- BrInS2Sn in P2_1/m, monoclinic: r2SCAN+rVV10 formation energy -0.69 eV per atom
- BaSnS3 in C2/c: r2SCAN+rVV10 (remark: elastically unstable) elastic constant (C44) -9.0 GPa, elastic constant (C55) 25.1 GPa, elastic constant (C66) 21.6 GPa, elastic constant (C15) 0.1 GPa, elastic constant (C25) 2.7 GPa, elastic constant (C35) 2.9 GPa